DFT results

Q: What does r²SCAN give for Ca122 (P-3m1)?
A: The ρ is 5.12 g cm⁻³, the E_hull (compound itself excluded from the hull) is 12 meV/atom, the cohesive energy is 4.01 eV per atom and the total density of states (TDOS) at EF is 0.22 per eV per atom.

Task: estimate the r²SCAN+rVV10 result for PtSnS3 (Pnma).
Answer: ρ 6.58 g cm⁻³, cohesive energy 4.20 eV per atom and total density of states (TDOS) at EF 0.065 per eV per atom

Task: estimate the Boltzmann equation in r²SCAN result for SrLaAlSiO6 (F-43m) (temperature: 300).
Answer: direction-averaged lattice contribution to the thermal conductivity at 300 K from Boltzmann transport theory at the r2SCAN level 13.16 W/(m K), minimum over directions of the r2SCAN lattice thermal conductivity (LTC) at 300 K 13.2 W/(m K), anisotropy factor κ_lat(max)/κ_lat(min) at T = 300 K from the BTE with the r2SCAN meta-GGA 1.00, average phonon linewidth-to-frequency ratio at 300 K from the Boltzmann transport equation with r2SCAN 1.70 % and proportion of κL due to wave-like phonon tunnelling at 300 K (Boltzmann equation, r2SCAN) 6.00 %

Task: estimate the r²SCAN result for Rh2As (Fm-3m).
Answer: √⟨v_F²⟩ 8.32 10⁵ m/s, ωp,a 6.34 eV, unscreened plasma frequency along b 6.34 eV and ωp (E ∥ c) 6.34 eV